DFT results

With r2SCANh, we obtain for C7H5NO5 (space group P-1) (-1.5% biaxial strain in the (001) plane) a calculated band gap E_g of 3.4 eV.